Simulation summary

## α-cristobalite SiO2(101) with 4.9 single silanols per nm², reaction O-W(NtBu)2(NMe2)* + N2H4 → O-W(NtBu)2(NHNH2)* + HNMe2 (co-reactant's ligand exchange; following O-H* + W(NtBu)2(NMe2)2 → O-W(NtBu)2(NMe2)* + HNMe2; the grafted W is bonded to one O of the surface), 1.63 nm² cell
transition-state theory on rev-vdW-DF2//r²SCAN+rVV10 results
remark: r2SCAN+rVV10 missed its lab check on barriers; a higher saddle may lie on the way; a lower path may exist
log10 of the pseudo-first-order rate constant (s⁻¹) for reaction of a free site with the gas at 1 Torr and 100 °C: -3.7
log10 of the pseudo-first-order rate constant (s⁻¹) for reaction of a free site with the gas at 1 Torr and 200 °C: -2.7
log10 of the pseudo-first-order rate constant (s⁻¹) for reaction of a free site with the gas at 1 Torr and 300 °C: -1.9
log10 of the pseudo-first-order rate constant (s⁻¹) for reaction of a free site with the gas at 1 Torr and 400 °C: -1.4
log10 of the first-order rate constant in s⁻¹ for barrier crossing from the adsorbed state at 100 °C: -0.9
log10 of the first-order rate constant in s⁻¹ for barrier crossing from the adsorbed state at 200 °C: 2.1